According to r2SCAN with half a core hole, an O atom (of a hydroxyl; neighbours Ga at 1.85 Å (which has 4 O), In at 2.22 Å (6 O); H at 0.969 Å; 0.97 Å from the defect) at interstitial H (charge +1; as a hydroxyl; nearest metals Ga at 2.5 Å, In at 2.7 Å, Ga at 2.8 Å, In at 3.1 Å and Ga at 3.2 Å) in amorphous InGaZnO_x (In/Ga/Zn molar ratio 1/4/1) (1 eV line broadening, absolute energy scale set by the measured peak of ZnO) (remark: not checked against measurements; a learned potential made the glass) has a σ_abs at the only O K-edge peak of 1.22 Mb.

According to r2SCAN+rVV10, the band of the antisymmetric stretch of H bonded to Mo and Si (mixed with the symmetric stretch of H bonded to Mo and Si; 2 modes per cell) at the reacting site after the step SiH2Cl2 → SiH2Cl* + Cl* on bare Mo(110) (1.1 nm² cell) (remark: not checked against measurements; the product may have lower forms) has a surface-normal component of the infrared intensity per cell of 9.5 km/mol.

According to r2SCAN ΔSCF, a Ga atom (with a share of the trapped electrons; neighbours O at 1.88, 1.94, 2.11 and 2.24 Å; nearest metal Ga at 2.46 Å; 1.87 Å from the defect) at an O vacancy (charge 0; the missing O was bonded to 3 Ga; nearest metals Ga at 1.5 Å, Ga at 1.9 Å, Ga at 2.2 Å, Ga at 3.1 Å and Zn at 3.4 Å) in amorphous Ga-Zn oxide (Ga:Zn = 2:1) (remark: not checked against measurements; a learned potential made the glass; includes a lasting rearrangement of the glass) has a Ga 2p XPS binding energy shift vs. the mean over Ga atoms in the defect-free film of -0.41 eV.

At the rev-vdW-DF2 on r2SCAN+rVV10 geometries level, one triplet O2 molecule in Zr₂Al₂O₇ with an amorphous structure (min.-energy site, 1 cell, d(center–nearest atom) = 0.97 Å in pristine glass, min. contact d(O···Al) = 2.00 Å) (remark: not checked against measurements; a learned potential made the glass; bonds of the glass change; the search can miss sites where the gas takes an electron or reacts) shows a solution energy E_sol (gas-phase reference, negative = bound) of 1.72 eV.

At the B2GP-PLYP-D3(BJ)//ωB97X-D3(BJ) level, gaseous Se(NEtMe)2 (name: bis(ethylmethylamido)selenium) (remark: not checked against measurements; the ion is at best metastable) shows an IP_ad of 7.05 eV.

According to RPBE//r2SCAN+rVV10, a neutral Be atom on Ga's site in GaP(001)-(2×2), H-covered (one H per dimer, 1.18 nm² cell) (remark: r2SCAN+rVV10 missed its lab check; may include the trapping of the dopant's carrier) has a segregation energy from the tenth atomic layer to the second atomic layer (negative if favourable) of 0.28 eV, a segregation energy from the tenth atomic layer to the fourth atomic layer (negative if favourable) of -0.18 eV, a segregation energy from the tenth atomic layer to the sixth atomic layer (negative if favourable) of -0.02 eV and a segregation energy from the tenth atomic layer to the eighth atomic layer (negative if favourable) of -0.04 eV.

According to rev-vdW-DF2, an ordered monolayer of the carboxylic acid C12H25NO2 (R-COOH → RCOO* + H*, R = 11-aminoundecyl, H* on a surface anion) on bare wurtzite ZnO(10-10) (3.98 molecules per nm², 2 per cell) has a total number of gauche linkages in the tails of 0 per cell, an avg. no. of bonds to substrate of 2 per molecule and an avg. bond length, adsorbate O to substrate Zn of 2.08 Å.

According to DD-PBE0 on HSE06 geometries, a ruthenium-for-aluminum substitution (Ru_{Al}) in wurtzite aluminum nitride (charge +2, spin 1/2, about Cs symmetry, nucleus: Al with 4 N at 1.85 to 2.01 Å, 3.03 Å from the atom with the most spin) (remark: the isotropic part lacks core polarization) has an isotropic component of the aluminum-27 hyperfine interaction of 18.3 MHz and a ²⁷Al dipolar hyperfine coupling b (A∥ = a_iso + 2b) of 3.21 MHz.

At the RPBE level, Hf on Co's site in Co (Fm-3m) (remark: this method missed its lab check) shows a formation energy relative to the unstrained crystal at -1.5% hydrostatic volume strain of 170 meV, a formation energy relative to the unstrained crystal at +1.5% hydrostatic volume strain of -163 meV, a formation energy relative to the unstrained crystal at -2% biaxial strain in the (111) plane of 337 meV, a formation energy relative to the unstrained crystal at +2% biaxial strain in the (111) plane of -306 meV, a ΔE^f (σ ∥ [100], ε = -1%) of 30 meV and a ΔE^f (σ ∥ [100], ε = +1%) of -30 meV.

According to r2SCAN on HSE06 geometries, the nitrogen–aluminum complex (N_{O}–Al_{Sn}) in cassiterite (stannic oxide) (charge -1, spin 1/2, about C2v symmetry, nucleus: O with 3 Sn at 2.04 to 2.09 Å, 2.74 Å from the atom with the most spin) has a CQ(¹⁷O) of 5.95 MHz and a Voronoi spin population of the atom of -0.001 electrons.

At the r2SCAN on r2SCAN+rVV10 geometries level, an m-ZrO₂ (001) slab in vacuum (P21/c, 6 cation layers) (2×1 cell, bare, 2 Y_Zr + 1 V_O per 54 Å² cell, dopants in the second cation layer) (remark: the same calculation in r2SCAN+rVV10 missed its lab check; includes a lasting rearrangement of the host; the doped film is only metastable with the dopants in the middle) shows a segregation energy relative to the middle of the film (negative = favorable) of -0.565 eV per Y.

According to r2SCAN+rVV10, one Br atom on free-standing monolayer h-BN with a four-atom hole (one B and its three neighbours) (at the transition state for permeation) (remark: bonds of the sheet break open; within the noise) has a 3rd highest guest frequency from a partial Hessian with the sheet frozen, negative if imaginary of -50 cm^-1.

According to PBEsol on r2SCAN geometries, Ga_Zr substitutional defect in amorphous ZrB₂ (mean of the per-site values) (remark: not checked against measurements; a learned potential made the glass; some hops differ from the host atom's; sites were chosen for an easy hop of the host's atom) has a vacancy binding energy, Eb, with a neighbouring Zr vacancy (positive if attractive) of 0.23 eV.

According to rev-vdW-DF2//r2SCAN+rVV10, the reaction O-Hf(NMe2)3* + H2O → O-Hf(NMe2)2(OH)* + HNMe2 (co-reactant's ligand exchange; following O-H* + Hf(NMe2)4 → O-Hf(NMe2)3* + HNMe2; the grafted Hf is bonded to two O and one OH of the surface) on monoclinic HfO₂(001) ALD starting surface with 7.6 bridging hydroxyls (OH) per nm² (periodic surface cell, 1.06 nm²) (remark: r2SCAN+rVV10 missed its lab check on barriers; the path ends above the lowest product, and the step's own rise may be far lower) has a ΔE‡_overall, largest rise from any state to a subsequent one, desorption step included of 0.91 eV.

At the transition-state theory on HSE06-D3(BJ)//r2SCAN+rVV10 level, the etch step (*N)Si(OH)3 + H2O(g) → *NH + Si(OH)4(g) (H2O breaking the last Si-N back bond, with a neighbouring group of the surface as the proton's relay; once the site has reacted with 2 H2O) on a-Si₃N₄ surface model with 4.3 NH₂ sites and 4.3 NH sites per nm² (reaction site: Si, initial bonds to O: 1.62, 1.64 and 1.64 Å, to N: 1.75 Å, bond broken: 1.75 Å, cell area: 1.16 nm²) (remark: r2SCAN+rVV10 missed its lab check on barriers; its edge-sharing tetrahedra may be unusually reactive; one patch of a glass that a learned potential made; one site of one small amorphous model; the surface is metastable, as it has a lower form) shows a base-10 logarithm of the reaction rate in s⁻¹ per unoccupied site, starting from the gaseous reactant at 1 Torr and 25 °C of -10.9, a base-10 logarithm of the reaction rate in s⁻¹ per unoccupied site, starting from the gaseous reactant at 1 Torr and 250 °C of -4.8, a base-10 logarithm of the reaction rate in s⁻¹ per unoccupied site, starting from the gaseous reactant at 1 Torr and 600 °C of -1.5, a log₁₀[k(25 °C)/s⁻¹] for reaction from the adsorbed complex of -9.2, a log₁₀[k(250 °C)/s⁻¹] for reaction from the adsorbed complex of 0.5 and a log₁₀[k(600 °C)/s⁻¹] for reaction from the adsorbed complex of 5.7.

According to HSE, Mg on Zr's site next to Si on Zr's site in monoclinic ZrO2 (P21/c) (charge -1, spin 1/2, about C1 symmetry) (remark: this charge is never the stable one) has a N↑ − N↓ summed over all Mg atoms of 0.00 electrons, a N↑ − N↓ summed over all O atoms of 1.03 electrons, a N↑ − N↓ summed over all Si atoms of 0.00 electrons and a N↑ − N↓ summed over all Zr atoms of -0.03 electrons.

At the LAK on r2SCAN geometries level, Si3Ge (P-4m2) with Pb on 6.25% of the Ge sites (7.5×10²⁰ cm⁻³) (ordered alloy, periodic array of neutral dopants, at the undoped r2SCAN lattice, no spin-orbit coupling) (remark: not checked against measurements) shows a host-core-aligned shift of the valence band maximum (VBM) with doping of 0.056 eV, a valence-band-edge spectral weight after doping of 97 %, a VBM weight on Pb of 4.2 %, a conduction-band shift ΔEc relative to the undoped crystal, aligned at the host cores of -0.054 eV, a spectral weight retained by the conduction band edge of 96 % and a Pb contribution to the conduction band minimum of 5.3 %.

According to rev-vdW-DF2, Cu(CF₃C(O)CC(CF₃)O)(ads) → Cu(ads) + CF₃C(O)CC(CF₃)O(ads) on η2-CuAl(001) (mixed Al/Cu termination, cell axes ordered b < c < a) (remark: this method puts whole depositions too far uphill) has an energy of reaction with all species adsorbed separately of -0.21 eV.

At the transition-state theory on r2SCAN+rVV10 level, the reaction Al-O + H2S → Al-SH + H-O of one molecule with one Al-O bond in LaAlO₃ with an amorphous structure (for cleavage of an individual 1.73 Å Al–O bond chosen for a low-lying transition state, target Al bearing 4 O, departing O shared by 2 Al and 1 La at 114° and 138° to that bond) (remark: not checked against measurements; a learned potential made the glass; other bonds change too; the search is unsure in glasses with a metal; the attacked bond doesn't fully break; no tunnelling or back reaction) shows a log10 of the first-order rate constant in s⁻¹ at 400 °C for a molecule adjacent to the bond of 12.6 and a log10 of the first-order rate constant in s⁻¹ at 900 °C for a molecule adjacent to the bond of 12.8.

According to RPBE//rev-vdW-DF2, Ir(100) with adsorbed CHCHCCO (remark: the same calculation in rev-vdW-DF2 missed its lab check) has a formation energy referenced to gas-phase CH₄, H₂O and H₂ of 5.29 eV.

At the HSE06+D3(BJ)//r2SCAN+rVV10 level, a 6-atom Pd cluster on α-cristobalite SiO₂(101) at 4.9 F nm⁻² (most favorable adsorption geometry found, cluster unreacted with the surface) (remark: the same calculation in r2SCAN+rVV10 missed its lab check; an atom lies within the surface) shows a binding energy per atom relative to isolated adatoms (positive = bound) of 1.28 eV.

At the PBEsol on rescaled r2SCAN geometries level, a free-standing (111) slab, 2.31 nm thick, of tetragonal TiAl (titanium aluminide) (P4/mmm) (10 atomic monolayers, 300 K, J ∥ [112̄], 4-atom cell indexing) (remark: not checked against measurements; a lower magnetic state may have been missed; functionals differ widely on its moments) shows a width-normalized ballistic conductance of 14.4 G₀/nm, an area-normalized ballistic conductance of 0.484 ×10¹⁵ S/m², a ballistic conductance per unit area relative to bulk of 0.576, a CRTA conductivity divided by the bulk value at identical τ of 0.343 and a majority-spin fraction of the ballistic conductance of 54 %.

According to harmonic transition-state theory on RPBE//rev-vdW-DF2, the reaction Zr(CH3)Cp2Cl* → ZrCp2Cl* + CH3* on Al-terminated D023-ZrAl3(110) (remark: only an estimate, as no saddle converged) has a log₁₀ of the forward rate constant kf (s⁻¹) at 200 °C of 6.7, a log₁₀ of the forward rate constant kf (s⁻¹) at 300 °C of 7.7, a log₁₀ of the forward rate constant kf (s⁻¹) at 400 °C of 8.4 and a log10 of the backward rate constant in site⁻¹ s⁻¹ at 300 °C and unit coverages of 3.4.

At the r²SCAN level, an O atom (bonded to 1 In, 2 Ga and 1 Zn; 2.85 Å from the defect) at an O vacancy holding one H (charge -1; as H on metal; the missing O was bonded to 2 In, 1 Ga and 1 Zn; nearest metals In at 1.8 Å, Zn at 1.9 Å, Ga at 2.3 Å, In at 2.6 Å and Zn at 3.0 Å) in glassy InGaZnO₄ (remark: such values missed their lab check; a learned potential made the glass; it may ionize in a larger cell; metals trap two of the electrons, and in HSE06 such forms are almost never as stable as charge +1) shows an electric quadrupole coupling constant C_Q of the O-17 nucleus of -2.80 MHz and an asymmetry ηQ of the quadrupole coupling tensor of 0.79.

At the LAK on r2SCAN geometries level, an O atom (bonded to 2 Ga and 1 Zn; 3.19 Å from the defect) at interstitial H (charge +1; as a hydroxyl; nearest metals Ga at 2.4 Å, Ga at 2.5 Å, Ga at 2.6 Å, Zn at 2.9 Å and Zn at 3.1 Å) in amorphous gallium-zinc oxide (1:1 Ga:Zn) (remark: such values missed their lab check; a learned potential made the glass; includes a lasting rearrangement of the glass; the sign means little, as η is near 1) shows an electric quadrupole coupling constant C_Q of the O-17 nucleus of 4.01 MHz.

At the PBEsol on HSE06 geometries level, the copper–germanium complex (Cuᵢ–Ge_{Si}) in silicon-I (charge 0, spin 1/2, about C2v symmetry, nucleus: Si with 4 Si at 2.35 to 2.39 Å and 1 Cu at 2.42 Å, 2.42 Å from the atom with the most spin, mean of 2 alike) (remark: probably depends on the cell's size; the isotropic part lacks core polarization) shows a ²⁹Si isotropic hyperfine coupling constant of -28.4 MHz and a ²⁹Si anisotropic hyperfine parameter b (with A∥ = a + 2b) of 0.09 MHz.

According to HSE, Heᵢ diffusion in CuAu-I ordered In₀.₅Ga₀.₅As (an ordered alloy, path: the lowest for long-range travel within one plane, charge 0) (remark: not checked against measurements) has an activation energy for migration of 0.47 eV.

According to HSE, a gold-for-titanium substitution (Au_{Ti}) in tetragonal BTO (remark: the perfect host is probably unstable at 0 K; spin-orbit coupling matters here, and is left out; less sure for a partly filled d or f shell; the host's gap is unsure) has an ε(+/−) − Ev of 1.16 eV, an Ec − ε(+/−) of 2.19 eV, an ε(−/2−) − Ev of 2.06 eV, an Ec − ε(−/2−) of 1.29 eV, an ε(2−/3−) − Ev of 2.49 eV and an Ec − ε(2−/3−) of 0.85 eV.

At the LAK on r2SCAN geometries level, a Ga atom (bonded to 4 O; 3.50 Å from the defect) at interstitial H (charge -1; as a hydroxyl; nearest metals Ga at 2.4 Å, Ga at 2.4 Å, Ga at 2.9 Å, Ga at 3.3 Å and Ga at 3.4 Å) in glassy Ga₂O₃ (remark: such values missed their lab check; a learned potential made the glass; metals trap two of the electrons; includes a lasting rearrangement of the glass) shows a ⁷¹Ga NMR quadrupolar coupling parameter C_Q of -14.0 MHz.

At the r2SCAN+rVV10 level, a vacancy of In beside an adatom of H in free-standing monolayer InSe (remark: one charge is never the lowest in HSE06 (negative U); a lower state was found; such values missed their lab check) shows an ε(2+/+) − Ev of -0.07 eV, an Ec − ε(2+/+) of 2.14 eV and an ε(+2/+1) vs. vacuum of -6.33 eV.

At the r²SCAN level, a Zn atom (bonded to 4 O; 2.50 Å from the defect) at interstitial H (charge +1; as a hydroxyl; nearest metals Zn at 2.4 Å, Zn at 2.4 Å, Zn at 2.5 Å, Zn at 2.6 Å and Zn at 2.7 Å) in amorphous indium-zinc oxide (1:5 In:Zn) (remark: such values missed their lab check; a learned potential made the glass; includes a lasting rearrangement of the glass) shows a ⁶⁷Zn quadrupolar coupling constant C_Q of -16.5 MHz and an asymmetry ηQ of the quadrupole coupling tensor of 0.80.

At the HSE level, the fluorine–beryllium complex (F_{C}–Be_{Si}) in 4H-silicon carbide (P6₃mc) (energetically preferred configuration in each charge state) (remark: not checked against measurements) shows a relaxation volume in charge state +1 with the Fermi level at the valence band maximum of 1.6 Å^3, a relaxation volume in charge state +1 with the Fermi level at the conduction band minimum of 1.9 Å^3, a gradient of formation energy against tensile biaxial strain, (001) plane, charge +1, p-type limit (EF at VBM) of -62 meV/%, a minimum ∂E_form/∂ε over orientations, uniaxial tension along [100] with lateral relaxation, charge state +1, Fermi level at Ev of -40 meV/% and a formation energy change per unit tensile strain under [100] uniaxial stress, highest value over orientations, q = +1, EF at the valence band maximum of 6 meV/%.